First-principles data

Task: estimate the LDA result for Sc3AlN4 (space group Pm-3m).
Answer: bulk modulus 229 GPa

Q: What does MACE-MPA-0 (machine-learned potential) give for orthorhombic ordered Ta0.5Nb0.5Ga3 (space group Cmme, no. 67)?
A: The volume is 15.7 Å³/atom.

Task: estimate the PBE result for substitutional O on the N site in hexagonal HfWN2 (space group P-6m2, no. 187) (25% O).
Answer: density of states within about 0.4 eV of the Fermi level 0.401 states/eV per atom

Task: estimate the HSEsol result for the (11-20) surface of Sn2GeSeTe2 (space group P3m1) (8.5 Å film).
Answer: ionization energy 5.14 eV

Q: What does PBE give for hexagonal ScNbInC (space group P63mc, no. 186)?
A: The density of states within about 0.2 eV of the Fermi level is 0.348 states/eV per atom, the shear modulus (Hill average) is 86.09 GPa, the Young's modulus (Hill average) is 208.2 GPa, the elastic constant C11 is 254.6 GPa, the elastic constant C12 is 65.05 GPa and the elastic constant C13 is 53.31 GPa.

Q: What does PBEsol give for a neutral Al-on-Sb antisite in AlSb (32-atom cell)?
A: The mean outward shift of the defect site's first shell of neighbours is -0.099 Å and the largest shift of a host atom is 0.099 Å.

Q: What does LDA give for SrLa3Si8 (space group C222)?
A: The energy of formation is -0.65 eV/atom.

Q: What does r2SCAN+rVV10 give for the (1 1 1) facet of L12 AgPt3 (space group Pm-3m, no. 221) (9.1 Å film)?
A: The theoretical band gap is 0.00 eV.

Task: estimate the LDA result for a nanosheet of epsilon-InSe (3 layers).
Answer: ionization energy 5.54 eV

Task: estimate the PET-OMat-S (machine-learned potential) result for a neutral Co-on-Si antisite in CaF2-type CoSi2 (24-atom cell, Si-rich).
Answer: defect formation energy 2.17 eV

Task: estimate the r2SCAN result for the (110) surface of RuIrCo3 (space group I4mm) (3.7 Å film).
Answer: work function 4.86 eV

Task: estimate the PET-OMat-S (machine-learned potential) result for orthorhombic TiGeSi (space group Fdd2, no. 43).
Answer: energy of formation -0.46 eV/atom

Q: What does r2SCAN+D3(BJ) give for Cl substituting for S (next to 1 Nb and 2 W) in a sheet of NbW2S6 (1 in 30) (remark: doubtful: it includes the strain energy of another functional's geometry)?
A: The substitution energy is -0.35 eV.

Task: estimate the PBEsol result for tetragonal BaNi2As2.
Answer: density of states within about 0.2 eV of the Fermi level 0.752 states/eV per atom

Task: estimate the SCAN result for the (0 1 0) facet of monoclinic SnGe2N4 (space group P21/m, no. 11) (4.8 Å film) (remark: doubtful: it includes the strain energy of another functional's geometry).
Answer: surface energy 2.05 J/m2

Task: estimate the HSE06@PBE result for a nanosheet of monoclinic SnPtS2Se2 (space group Pm, no. 6) (3 layers) (remark: doubtful).
Answer: ionization energy 5.57 eV

Task: estimate the r2SCAN result for F substituting for O (site 5 of 8) in NbVMoO8 (space group Cm) (12.5% F) (remark: doubtful: two programs disagree under PBEsol).
Answer: theoretical widest gap near the Fermi level 1.185 eV

Task: estimate the PBE result for the (11-20) facet of trigonal In2AlP2As (space group P3m1, no. 156) (6.2 Å film).
Answer: surface energy 0.60 J/m2

Q: What does EAM (force field) give for orthorhombic TaWMo (space group Cmmm, no. 65)?
A: The energy of mixing from W2Mo and Ta2Mo in the Fmmm structure is -1.874 meV/atom.

Task: estimate the PBE result for monoclinic Si6C5Ge (space group Cm, no. 8).
Answer: density of states within about 0.4 eV of the Fermi level 0.104 states/eV per atom

Q: What does revPBE give for a neutral H interstitial defect in cubic ordered Ta0.25Nb0.75 (space group Fm-3m, no. 225) (32-atom cell)?
A: The density of states within about 0.4 eV of the Fermi level is 1.297 states/eV per atom.

Q: What does PBEsol give for the (0 0 1) facet of cubic SrSi2 (space group P4332, no. 212) (4.9 Å film) (remark: doubtful: it includes the strain energy of another functional's geometry)?
A: The surface energy is 0.92 J/m2.

Task: estimate the PET-OMat-S (machine-learned potential) result for the (1 0 0) facet of tetragonal LaAlO3 (space group I4/mcm, no. 140) (5.4 Å film).
Answer: surface energy 1.02 J/m2

Q: What does PBE give for the (11-20) facet of rhombohedral ordered In0.5Ga0.5P0.75As0.25 (space group R3m, no. 160) (8.2 Å film)?
A: The mean distance to the nearest neighbour is 2.436 Å, the distance between the film's outermost nuclei is 7.204 Å and the shortest distance between two atoms is 2.350 Å.

Task: estimate the SevenNet-l3i5 (machine-learned potential) result for a neutral H interstitial defect in α-Pt2Si (24-atom cell, Si-rich) (remark: doubtful).
Answer: defect formation energy 1.41 eV

Task: estimate the r2SCAN result for a (10-11) film of CaZn2Sb2 (about 14 Å thick, with Cd for the outermost Zn).
Answer: ionization energy 4.10 eV

Task: estimate the MACE-MPA-0 (machine-learned potential) result for a neutral Cl vacancy (next to 3 Cd) in a sheet of Cd2HgCl6 (27-atom cell, from the pure elements).
Answer: defect formation energy 2.32 eV

Q: What does r2SCAN+D3(BJ) give for a neutral Si-on-Sn antisite (4-fold site) in tetragonal ordered Sn0.5Ge0.25Si0.25O2 (space group I-4, no. 82) (24-atom cell, from the pure elements) (remark: doubtful: it includes the strain energy of another functional's geometry)?
A: The defect formation energy is -0.62 eV.

Q: What does rSCAN give for a neutral Sn vacancy (site 2 of 3) in triclinic ordered Sn0.1875Si0.3125Ge0.5 (space group P1, no. 1) (32-atom cell)?
A: The net spin moment of the cell is 0.099 μB and the largest spin moment on one atom is 0.011 μB.

Task: estimate the r2SCAN result for substitutional Pb on the Mo site (next to 4 Mo and 4 Ta) in orthorhombic TaMo5 (space group Cmmm, no. 65) (5% Pb).
Answer: lattice constant a 4.537 Å, lattice constant b 13.54 Å, lattice constant c 3.190 Å, mean distance from the doped site to its 8 nearest neighbours 2.862 Å and change in volume per atom 1.899 %

Q: What does PBEsol give for monoclinic ordered Cs1.5Rb0.5Se3 (space group Cm, no. 8)?
A: The mean distance from Rb to its 7 nearest neighbours is 3.560 Å and the mean distance from Cs to its 7 nearest neighbours is 3.610 Å.

Task: estimate the TPSS result for Cr2MnO4 (space group Fd-3m) (remark: not the ground state).
Answer: largest spin moment on one atom 4.352 μB